Simulation summary

Compound, Symmetry, Case, Theory, Remark, Result
OH-terminated amorphous SiO2 (4.1 OH nm⁻²), -, "reaction O-H* + Zr(NMe2)4 → O-Zr(NMe2)3* + HNMe2 (first ligand exchange), 1.45 nm² supercell", r²SCAN+rVV10, one patch of a glass that a learned potential made; other bonds change too; the saddle covers only a later part of the step, zero-point correction to the activation barrier (from the start of the path) -0.01 eV; zero-point correction to the transition-state energy (relative to the separated reactants) 0.09 eV
h-boron nitride, -, "Si(B)-Vac(B) pair, at the measured lattice, charge -3, spin 1/2, about C1 symmetry, nucleus: N with 2 B at 1.43 Å and 1 Si at 1.80 Å, 1.8 Å from the atom with the most spin", HSE06, -, principal ¹⁴N hyperfine value (smallest in size) 19.2 MHz; principal ¹⁴N hyperfine value (middle in size) 19.3 MHz; principal ¹⁴N hyperfine value (largest in size) 26.6 MHz; core-polarization part of the isotropic ¹⁴N hyperfine coupling -1.79 MHz
amorphous GaZnO_x (Ga/Zn = 1/2), -, "Ga atom (with a share of the trapped electrons; neighbours O at 1.84, 1.88 and 2.14 Å; nearest metal Ga at 2.56 Å; 1.49 Å from the defect) at an O vacancy holding one H (charge -1; as H on metal; the missing O was bonded to 3 Ga; nearest metals Ga at 1.5 Å, Ga at 1.9 Å, Ga at 2.0 Å, Zn at 2.5 Å and Zn at 3.4 Å)", r²SCAN ΔSCF, "not checked against measurements; a learned potential made the glass; it may ionize in a larger cell; metals trap two of the electrons, and in HSE06 such forms are almost never as stable as charge +1; without the cell's charged background, about 0.2 eV higher per unit of positive charge", core-level Ga 2p binding-energy shift (relative to its element's mean in the defect-free film) -1.07 eV
gaseous GaMe(vinyl), -, name: methyl(vinyl)gallium, binary-encounter-Bethe (BEB) theory on G0W0 levels//ωB97X-D3(BJ), not checked against measurements, total electron-impact ionization cross section at 50 eV 11.6 Å²; total electron-impact ionization cross section at 70 eV 12.1 Å²; total electron-impact ionization cross section at 100 eV 11.7 Å²; total electron-impact ionization cross section at 200 eV 9.29 Å²; total electron-impact ionization cross section at 500 eV 5.63 Å²; total electron-impact ionization cross section at 1000 eV 3.50 Å²
Si0.5Ge0.5(100)-(2×1) with the dangling bond of every dimer atom saturated by one H, -, "surface Si atom (bonded to 2 Si and Ge, and to Sn of the adsorbate; 0.1 Å below the adsorbate-free surface's top heavy atom) beside the adsorbed product of the step Si-H* + Sn(NMe2)4 → Si-Sn(NMe2)3* + HNMe2, coverage = 0.82/nm2", r²SCAN ΔSCF on r²SCAN+rVV10 geometries, "its lab check passed, but had no case like this; one random arrangement of the alloy; the product may have lower forms", "core-level Si 2p3/2 binding energy (from the vacuum level of the adsorbate-free surface, calibrated to one measured line) 104.01 eV; core-level Si 2p3/2 binding-energy shift (relative to the substrate's own line) 0.05 eV; initial-state part of the Si 2p3/2 shift (relative to the substrate's own line) 0.02 eV; final-state (screening) part of the Si 2p3/2 shift (relative to the substrate's own line) 0.03 eV"
beta-silicon nitride, -, "B(Si)-O(N) pair, N site, CN = 3 (Si), d_avg = 1.74 Å, M = 1 μB (q = -1), 0 μB (q = -2), metastable at q = -2", HISS, one charge is never the lowest (negative U); the pair isn't bound at some charges; such values missed their lab check, emission width at 0 K (hole capture at charge -2) 0.88 eV
Ta_2/1T-SnS2 (monolayer), -, "lowest-energy configuration found, surface reaction allowed", r²SCAN+rVV10, "it reacts with the surface, and a lower structure may well be missing", shortest Ta-Ta distance within the cluster 2.96 Å; shortest distance to a surface S atom 2.26 Å; net Bader charge on the cluster 3.15 e; net Hirshfeld spin moment on the cluster 0.0 μB; adhesion energy against the free cluster frozen in this shape (positive if bound) 13.62 eV
wurtzite gallium nitride, "P63mc, hexagonal", "Rh(i) center, charge 0, spin 1/2, about C1 symmetry, nucleus: Ga with 4 N at 1.89 to 2.12 Å and 1 Rh at 2.30 Å, 2.3 Å from the atom with the most spin", DD-PBE0 on HSE06 geometries, -, quadrupole coupling eQVzz/h of ⁶⁹Ga 41.6 MHz; net spin on the atom (in its Voronoi cell) 0.001 electrons
cubic yttrium oxide, -, "Si(Y)-Vac(O) pair, charge -1, on the Y site with 6 O at 2.25 to 2.33 Å, atom: Y with 5 O at 2.14 to 2.38 Å, 2.4 Å from the defect", r²SCAN ΔSCF, "such values missed their lab check, which had only other elements", core-level Y 3d binding-energy shift (relative to the same site in the perfect crystal) -0.48 eV; core-level Y 3d binding-energy shift (relative to the mean over Y's sites in the perfect crystal) -0.51 eV; initial-state part of the Y 3d shift (relative to the same site in the perfect crystal) -0.17 eV; final-state (screening) part of the Y 3d shift (relative to the same site in the perfect crystal) -0.31 eV
MoSi2 (C11b) (211) twin boundary with W on Mo sites, -, "substituted for the most compressed Mo atom, one solute atom per 0.85 nm² of grain boundary", r²SCAN, not checked against measurements, segregation energy from a substitutional site in bulk MoSi2 (negative if bound) 0.03 eV
aluminum vacancy near the interface of (0001)-oriented Al0.25Ga0.75N with Al2O3, -, "4.1 Å into the Al0.25Ga0.75N from interface 2 (N-face (000-1) Al0.25Ga0.75N against Al2O3), site bonded to 4 N", HISS, one site in one model; a metastable level in HSE06; the defect moves or rebonds away from this site; the same calculation in HSE06 missed its lab check, transition level above valence band of Al0.25Ga0.75N (+3/+2) 1.40 eV
monoclinic zirconia, "P21/c, monoclinic", "Ti(Zr)-O(i) pair, lowest-energy configuration for each charge state", r²SCAN, not checked against measurements, "lowest principal value of the elastic dipole (positive if it expands the crystal) (charge -2, Fermi level at the valence band top) -6.7 eV; middle principal value of the elastic dipole (positive if it expands the crystal) (charge -2, Fermi level at the valence band top) -3.4 eV; highest principal value of the elastic dipole (positive if it expands the crystal) (charge -2, Fermi level at the valence band top) 3.1 eV"
H interstitial near the interface between HfO2/SiO2 and Si0.75Ge0.25(001) strained to Si, -, "0.1 Å into the Si0.75Ge0.25 from interface 1, the upper (001) face of Si0.75Ge0.25 against SiO2, bonded to 1 Ge + 1 Si at charge +1, bonded to 1 Si at charge -1", HSE06, one site in one model, "net spin moment (charge state +1) 0.00 μB; length of the H atom's shortest bond, to Si (charge state +1) 1.591 Å; intrinsic atomic orbital (IAO) charge of the H atom (charge state +1) -0.15 e"
orthorhombic (Pca2_1) ZrO2(001) ferroelectric capacitor with Mo(110) electrodes at zero bias, -, "8 cation planes thick, bcc Mo strained to fit the film, abrupt single-domain model, polarization counted from cubic fluorite, with 1/2 N added for each outermost cation at its top interface, polarized toward the top interface", LDA on r²SCAN+rVV10 geometries, the same calculation in HSE06 missed its lab check, electron barrier (interface that the polarization points away from) 1.11 eV; electron barrier (interface that the polarization points toward) 0.66 eV; hole barrier (interface that the polarization points away from) 2.72 eV; hole barrier (interface that the polarization points toward) 3.17 eV
gaseous MoF5(NiPr2)⁺, -, "doublet, cation of: (diisopropylamido)pentafluoromolybdenum", ωB97X-D3(BJ), the ion is at best metastable, largest F-Mo-N angle 175 degrees
titanium, "P63/mmc, hexagonal", "freestanding 0.76-nm-thick (10-10)-oriented thin film, 6-atomic-layer slab, Ti termination on both sides, each cut 0.85 Å above the adjacent layer, 300 K, current ∥ [1-210]", PBEsol on rescaled r²SCAN geometries, not checked against measurements; a lower magnetic state may have been missed; the relaxation wasn't fully converged; functionals differ widely on its moments, ballistic conductance per width (Fermi level shifted by -0.2 eV) 6.23 G₀/nm; ballistic conductance per width (Fermi level shifted by -0.1 eV) 8.29 G₀/nm; ballistic conductance per width (Fermi level shifted by +0.1 eV) 11.5 G₀/nm; ballistic conductance per width (Fermi level shifted by +0.2 eV) 12.1 G₀/nm
fluorinated hexagonal (wurtzite) ZnO(10-10) with a surface F density of 11.9 nm⁻², -, "C atom (bonded to O and 2 C; one of 2 alike) of intact adsorbed hexafluoroacetylacetone (enol), coverage = 0.75/nm2", HSE06 ΔSCF on r²SCAN+rVV10 geometries, "its lab check passed, but had no case like this; the surface is metastable, as it has a lower form; at best metastable, as a reacted form is lower; a bond of the surface opens; less sure, as electrons probably drifted into a level that the hole pulls down", "core-level C 1s binding energy (from the vacuum level of the adsorbate-free surface, calibrated to one measured line) 294.83 eV"
"amorphous mixed oxide of indium, gallium and zinc in the atomic proportions 10:1:1", -, "In atom (bonded to 5 O at 2.06 to 2.29 Å), melt-quench model no. 5, without defects", r²SCAN with semicore states, "such values missed their lab check, which had only other elements; a learned potential made the glass", quadrupole coupling C_Q of ¹¹⁵In 267 MHz
Si adatom on free-standing monolayer WSi2N4, -, -, rev-vdW-DF2, not checked against measurements, formation energy when neutral (from diamond-structure Si) 3.83 eV
interfacial diffusion of Mg at the Cu(111)/TaN(0001) coincidence interface with Ta-terminated WC-type TaN, -, "commensurate 4:3 interface supercell, rotated 30°, TaN strained -0.6%/-0.6%", RPBE, the same calculation in r2SCAN missed its lab check; an idealized interface, "activation energy including any defect formation (along [-101]) 1.08 eV; activation energy including any defect formation (along [1-21]) 1.08 eV; activation energy in the easiest direction minus the bulk's -0.47 eV; activation energy in the easiest direction minus the bulk's, plus the segregation energy -0.56 eV"
intermediate minimum on the potential energy surface for the gas-phase ligand exchange Hf(CH3O)4 + AlCl3 → Hf(CH3O)3Cl + Al(CH3O)Cl2, -, "total spin 0, having both the existing and the new bonds", ωB97M-V//ωB97X-D3(BJ), not checked against measurements, enthalpy at 298 K relative to the separated reactants -197.5 kJ/mol
interstitial H near the interface of GeO2 on Ge(001), -, "0.3 Å into the amorphous GeO2 from interface 2, bonded to 1 O at charge +1, bonded to 1 Ge at charge -1", HISS, one site in one model; shallow levels aren't counted, stable charge across the gap of Ge 1 e
bare Au(111), -, "ordered monolayer of the sulfonic acid C10H5F17O3S (R-SO3H → RSO3* + ½ H2, R = 1H,1H,2H,2H-perfluorodecyl), 2.29 molecules per nm², 1 per cell", BEEF-vdW on rev-vdW-DF2 geometries, not checked against measurements; without the herringbone reconstruction, "reaction energy per molecule (from the uncoated surface and the gas, negative if favourable) -0.51 eV; work function of the uncoated surface 5.37 eV"
bare Pt(111), -, "Cl atom (in Cl3Ti; bonded to Ti) of the adsorbed product of the step TiCl4 → TiCl3* + Cl*, coverage 0.94 per nm²", r²SCAN ΔSCF on r²SCAN+rVV10 geometries, not checked against measurements; the program warned about the relaxation's electronic state; the product may have lower forms, "core-level Cl 2p3/2 binding-energy shift (relative to Cl bonded to Ti in gaseous TiCl4, after adding the adsorbate-free surface's work function) -2.26 eV; initial-state part of the Cl 2p3/2 shift (relative to Cl bonded to Ti in gaseous TiCl4, after adding the adsorbate-free surface's work function) -0.17 eV; final-state (screening) part of the Cl 2p3/2 shift (relative to Cl bonded to Ti in gaseous TiCl4, after adding the adsorbate-free surface's work function) -2.09 eV"
RuTi, "Pm-3m, cubic", "one C atom captured by the Ru monovacancy, C coordination: 1 Ru + 4 Ti, incl. E_f(V_Ru) vs. elemental Ru, C source: CH4, H2 released", PBEsol on rescaled r²SCAN geometries, not checked against measurements, solution energy (without zero-point energy) 4.45 eV; solution energy (with zero-point energy from r2SCAN) 3.90 eV
Hf2Si2O5N2 in non-crystalline form, -, "one He atom, at one cell's bottleneck, in a ring of 2 Hf, 2 Si, 2 N and 2 O atoms, centred 1.84 Å from the nearest atom of the undisturbed glass, closest contact He to O 2.06 Å, at the transition state", r²SCAN+rVV10, a learned potential made the glass, Bader charge of He -0.06 e; largest displacement of an atom of the glass 0.26 Å; strain energy of the glass 0.31 eV
beta-gallium oxide, "C2/m, monoclinic", "S(O)-Vac(Ga) pair, charge 0, spin 1/2, on the Ga site with 4 O at a mean 1.84 Å and the O site with 3 Ga at a mean 1.87 Å, about C1 symmetry, nucleus: S with 1 O at 1.60 Å and 1 Ga at 2.30 Å, part of the defect and with the most spin", HSE06, "a lower, rearranged state exists; the isotropic part lacks core polarization", principal ³³S hyperfine value (smallest in size) 54.2 MHz; principal ³³S hyperfine value (middle in size) 60.5 MHz; principal ³³S hyperfine value (largest in size) 245 MHz
clean Cu2O(111) slab, -, "reacted Si2H6 (split into SiH3 (on Cu and O) and SiH3 (on Cu)), coverage = 0.81/nm2", r²SCAN on r²SCAN+rVV10 geometries, "another termination may be more stable; the surface is metastable, as it has a lower form; includes a rearrangement of the slab; other products may be lower", shift of the vacuum level by the adsorbate (relative to the adsorbate-free surface) -0.48 eV
solid Tb(C5H4SiMe3)3 (C5H4SiMe3 has SMILES C[Si](C)(C)c1cc[cH-]c1), -, "molecular crystal, space group Pbca, Z = 8", rev-vdW-DF2, this method missed its lab check on differences between like compounds; this functional's sublimation energies depend on the pseudopotentials, static sublimation energy (no vibrations) 156.6 kJ/mol; sublimation enthalpy at 298 K (estimated as the static energy minus 2RT) 151.6 kJ/mol; energy to separate the crystal into unrelaxed molecules 165.3 kJ/mol; energy change of a free molecule on relaxing from its shape in the crystal -8.7 kJ/mol
gaseous RuMeCl, -, name: chloro(methyl)ruthenium, binary-encounter-Bethe (BEB) theory on G0W0 levels//ωB97X-D3(BJ), not checked against measurements; a ground state's spin is unsure, "electron-impact ionization rate coefficient (Maxwellian electrons, kT = 2 eV) 4.4e-16 m³/s; electron-impact ionization rate coefficient (Maxwellian electrons, kT = 3 eV) 3.4e-15 m³/s; electron-impact ionization rate coefficient (Maxwellian electrons, kT = 5 eV) 2.1e-14 m³/s; electron-impact ionization rate coefficient (Maxwellian electrons, kT = 10 eV) 9.9e-14 m³/s"
Ti2AlC, "P63/mmc, hexagonal", "He(i) center, p(He) = 1 bar, compound formation neglected", r²SCAN, not checked against measurements, log10 of the solubility in He atoms per host atom (100 °C) -39.8; log10 of the solubility in He atoms per host atom (400 °C) -24.8; log10 of the solubility in He atoms per host atom (800 °C) -17.8
titanium disilicide, "Cmcm, orthorhombic", "Zn diffusion by exchange with a vacancy, Si-site substitution plus Si vacancy, a < c < b cell convention, element-rich limits at the elemental phases or spontaneous vacancy onset, ignoring other compounds", r²SCAN, this method missed its lab check; diffusion in real samples may be far faster, activation energy of diffusion with equilibrium vacancies (Ti-rich) 1.05 eV; activation energy of diffusion with equilibrium vacancies (Si-rich) 1.75 eV